DFT results

With r2SCAN ΔSCF on r2SCAN+rVV10 geometries, we obtain for a C atom (in C12H31AlN3; bonded to 3 H and C; 1.8 Å above the adsorbate-free surface's top heavy atom; one of 3 alike) of reacted Al(NEt2)3 (turned into C12H31AlN3 (with H from the slab, on O)) on (101) face of alpha-cristobalite SiO2 carrying 4.9 hydroxyls per square nanometre as single silanols (coverage 0.61 per nm²) (remark: its lab check passed, but had no case like this; other products may be lower) a core-level C 1s binding energy (from the vacuum level of the adsorbate-free surface, calibrated to one measured line) of 290.69 eV. With PBEsol ΔSCF on r2SCAN+rVV10 geometries, we obtain for a C atom (in C2H5O; bonded to 2 H, O and C) of reacted SiMe3(OEt) (split into C3H9Si (on O) and C2H5O (on Mo)) on Mo(110)-(2×1) with 0.5 ML of O in threefold hollow sites (coverage 0.89 per nm²) (remark: its lab check passed, but had no case like this; other products may be lower) a core-level C 1s binding energy (from the Fermi level, calibrated to one measured line) of 286.17 eV. With RPBE ΔSCF on r2SCAN+rVV10 geometries, we obtain for a C atom (in C6H14NSi; bonded to H, N and 2 C; one of 2 alike) of reacted SiH3(NiPr2) (split into C6H14NSi (on O and Ru) and 3 × H (on Ru)) on O(2×2)/Ru(0001) surface with hcp-site O at 1/4 ML coverage (coverage 0.99 per nm²) (remark: its lab check passed, but had no case like this; other products may be lower; the hole is probably overscreened in this small cell) a core-level C 1s binding energy (from the Fermi level, calibrated to one measured line) of 285.67 eV. With PBEsol ΔSCF on r2SCAN+rVV10 geometries, we obtain for a C atom (bonded to 3 H and Si; one of 3 alike) of intact adsorbed SiMe3(OEt) on a-HfO2 (6.7 OH/nm²) (coverage 0.84 per nm²) (remark: its lab check passed, but had no case like this; one small patch, and a learned potential made the glass) a core-level C 1s binding energy (from the vacuum level of the adsorbate-free surface, calibrated to one measured line) of 288.79 eV.